First-principles data

With r²SCAN, we obtain for FePd (R-3m, No. 166) a V/N of 13.8 Å^3/atom. With PBEsol, we obtain for TiMn2Cd (P4/mmm) (remark: doubtful) an E_form of 0.15 eV/atom.